crystal & case & method & remark & result \\
\hline
tetragonal P4mm PbZr₀.₅Ti₀.₅O₃(001) ferroelectric capacitor with V(001) electrodes under short-circuit boundary conditions & 17 cation planes thick, ending in (Zr,Ti)O2, ordered alloy, bcc V strained to fit the film, abrupt single-domain model, at the interface that the polarization points toward & r2SCAN+rVV10 & not checked against measurements; the electrode is strained by up to 5.3% & film–electrode spacing, measured from the outermost cations to the first electrode plane 1.90 Å; corrugation of the electrode plane nearest the film 0.01 Å; area-normalized Bader charge of the adjacent half-electrode 2.19 e/nm²; average net charge on the film's outermost oxygen atoms from Bader analysis -1.32 e; maximum O–cation rumpling at the film's termination (positive for O outward) -0.15 Å \\
zero-bias MIM junction of FE HfO₂(001) (Pca2_1) with W(110) on both sides & 8 cation planes thick, bcc W strained to fit the film, abrupt single-domain model, polarization counted from cubic fluorite, with 1/2 N added for each outermost cation at its top interface, polarized away from the top interface, at the interface that the polarization points away from & r2SCAN+rVV10 & not checked against measurements & film–electrode spacing, measured from the outermost cations to the first electrode plane 2.94 Å; corrugation of the electrode plane nearest the film 0.16 Å; area-normalized Bader charge of the adjacent half-electrode 7.59 e/nm²; average net charge on the film's outermost nitrogen atoms from Bader analysis -1.40 e; average net charge on the film's outermost oxygen atoms from Bader analysis -1.23 e; maximum N–cation rumpling at the film's termination (positive for N outward) 1.77 Å \\
shorted capacitor with a tetragonal BaTiO₃ (001) ferroelectric layer (P4mm) on SrRuO₃(001) with SrO termination and under Ag(001) & 17 cation planes thick, ending in TiO2, cubic perovskite SrRuO3 and fcc Ag strained to fit the film, abrupt single-domain model, polarized away from the top interface, reached by spontaneous reversal from the opposite polarity, at the interface that the polarization points toward & r2SCAN+rVV10 & not checked against measurements & film–electrode spacing, measured from the outermost cations to the first electrode plane 1.88 Å; corrugation of the electrode plane nearest the film 0.14 Å; area-normalized Bader charge of the adjacent half-electrode 0.45 e/nm²; average net charge on the film's outermost oxygen atoms from Bader analysis -1.32 e; maximum O–cation rumpling at the film's termination (positive for O outward) -0.11 Å \\
zero-bias MIM junction of FE Hf₀.₅Zr₀.₅O₂(001) (Pca2_1) with W(110) on both sides & 8 cation planes thick, ordered alloy, bcc W strained to fit the film, abrupt single-domain model, polarization counted from cubic fluorite, with Zr in place of all the outermost cations at its top interface, polarized away from the top interface, at the interface that the polarization points toward & r2SCAN+rVV10 & not checked against measurements & film–electrode spacing, measured from the outermost cations to the first electrode plane 2.55 Å; corrugation of the electrode plane nearest the film 0.34 Å; area-normalized Bader charge of the adjacent half-electrode -0.09 e/nm²; average net charge on the film's outermost oxygen atoms from Bader analysis -1.26 e; maximum O–cation rumpling at the film's termination (positive for O outward) 0.90 Å \\
zero-bias MIM junction of FE HfO₂(111) (Pca2_1) with Co(0001) on both sides & 6 cation planes thick, hcp Co strained to fit the film, abrupt single-domain model, polarization counted from cubic fluorite, at the interface that the polarization points toward & r2SCAN+rVV10 & not checked against measurements; an electrode reconstructed & film–electrode spacing, measured from the outermost cations to the first electrode plane 2.68 Å; corrugation of the electrode plane nearest the film 0.39 Å; area-normalized Bader charge of the adjacent half-electrode -0.53 e/nm²; mean magnetic moment in the electrode's first plane 1.78 μB; average net charge on the film's outermost oxygen atoms from Bader analysis -1.30 e; maximum O–cation rumpling at the film's termination (positive for O outward) 0.91 Å \\
shorted metal-ferroelectric-metal structure of Pca2_1 Hf₀.₅Zr₀.₅O₂(001) with Ti-terminated TiN(111) as top and bottom electrodes & 8 cation planes thick, ordered alloy, rock-salt TiN strained to fit the film, abrupt single-domain model, polarization counted from cubic fluorite, with Ru in place of the metal of the electrode's first plane at its top interface, polarized toward the top interface, at the interface that the polarization points away from & r2SCAN+rVV10 & not checked against measurements & film–electrode spacing, measured from the outermost cations to the first electrode plane 2.82 Å; corrugation of the electrode plane nearest the film 0.20 Å; area-normalized Bader charge of the adjacent half-electrode 5.69 e/nm²; average net charge on the film's outermost oxygen atoms from Bader analysis -1.40 e; maximum O–cation rumpling at the film's termination (positive for O outward) 1.73 Å \\
wurtzite Al₀.₇₅Y₀.₂₅N(0001) sandwiched between short-circuited B-terminated ZrB₂(0001) electrodes & 8 cation planes thick, ordered alloy with zigzag chains of the rarer cation, AlB2-type ZrB2 strained to fit the film, abrupt single-domain model, at the interface that the polarization points toward & r2SCAN+rVV10 & not checked against measurements; the electrode is strained by up to 5.6% & film–electrode spacing, measured from the outermost cations to the first electrode plane 2.33 Å; corrugation of the electrode plane nearest the film 0.18 Å; area-normalized Bader charge of the adjacent half-electrode -5.44 e/nm²; average net charge on the film's outermost nitrogen atoms from Bader analysis -2.26 e; maximum N–cation rumpling at the film's termination (positive for N outward) -0.43 Å \\
tetragonal P4mm PbTiO₃(001) ferroelectric capacitor with Pt(001) electrodes under short-circuit boundary conditions & 17 cation planes thick, ending in TiO2, fcc Pt strained to fit the film, abrupt single-domain model, with Al in place of all the outermost cations at its top interface, polarized toward the top interface, reached by spontaneous reversal from the opposite polarity, at the interface that the polarization points toward & r2SCAN+rVV10 & not checked against measurements; the film reconstructed here & film–electrode spacing, measured from the outermost cations to the first electrode plane 2.19 Å; corrugation of the electrode plane nearest the film 0.00 Å; area-normalized Bader charge of the adjacent half-electrode -0.43 e/nm²; average net charge on the film's outermost oxygen atoms from Bader analysis -1.40 e; maximum O–cation rumpling at the film's termination (positive for O outward) -0.05 Å \\
a shorted capacitor of wurtzite GaN (0001) between V(110) electrodes & 8 cation planes thick, bcc V strained to fit the film, single domain, at the interface that the polarization points toward & r2SCAN+rVV10 & not checked against measurements; an interface reacted; the film reconstructed here & film–electrode spacing, measured from the outermost cations to the first electrode plane 2.33 Å; corrugation of the electrode plane nearest the film 0.50 Å; area-normalized Bader charge of the adjacent half-electrode 8.74 e/nm²; average net charge on the film's outermost nitrogen atoms from Bader analysis -1.58 e; maximum N–cation rumpling at the film's termination (positive for N outward) 2.36 Å \\
shorted capacitor of monoclinic (P21/c) Hf0.5Zr0.5O2 (001) between Ni(001) electrodes & 8 cation planes thick, ordered alloy, clamped to the polar phase's lattice, twofold axis a along the polar phase's long axis, fcc Ni strained to fit the film, abrupt single-domain model, at the narrower of its two interfaces & r2SCAN+rVV10 & not checked against measurements & film–electrode spacing, measured from the outermost cations to the first electrode plane 2.58 Å; corrugation of the electrode plane nearest the film 0.38 Å; area-normalized Bader charge of the adjacent half-electrode 0.60 e/nm²; mean magnetic moment in the electrode's first plane 0.70 μB; average net charge on the film's outermost oxygen atoms from Bader analysis -1.25 e; maximum O–cation rumpling at the film's termination (positive for O outward) 1.12 Å \\
shorted thin-film capacitor of wurtzite-structured Al₀.₆₇Sc₀.₃₃N(0001) with Ti-terminated TiN(111) as top and bottom electrodes & 8 cation planes thick, ordered alloy with zigzag chains of the rarer cation, rock-salt TiN strained to fit the film, single domain, with Mg in place of all the outermost cations at its top interface, polarized toward the top interface, at the interface that the polarization points toward & r2SCAN+rVV10 & not checked against measurements; the electrode is strained by up to 5.6%; an interface reacted; the film reconstructed here & film–electrode spacing, measured from the outermost cations to the first electrode plane 2.56 Å; corrugation of the electrode plane nearest the film 0.14 Å; area-normalized Bader charge of the adjacent half-electrode 10.98 e/nm²; average net charge on the film's outermost nitrogen atoms from Bader analysis -1.91 e; maximum N–cation rumpling at the film's termination (positive for N outward) 1.39 Å \\
zero-bias MIM junction of FE HfO₂(111) (Pca2_1) with Ru(0001) on both sides & 6 cation planes thick, hcp Ru strained to fit the film, abrupt single-domain model, polarization counted from cubic fluorite, with 1/2 O removed and 1/2 F added for each outermost cation at its top interface, polarized toward the top interface, at the interface that the polarization points toward & r2SCAN+rVV10 & not checked against measurements & film–electrode spacing, measured from the outermost cations to the first electrode plane 2.69 Å; corrugation of the electrode plane nearest the film 0.12 Å; area-normalized Bader charge of the adjacent half-electrode -2.42 e/nm²; average net charge on the film's outermost fluorine atoms from Bader analysis -0.81 e; average net charge on the film's outermost oxygen atoms from Bader analysis -1.25 e; maximum F–cation rumpling at the film's termination (positive for F outward) 0.21 Å \\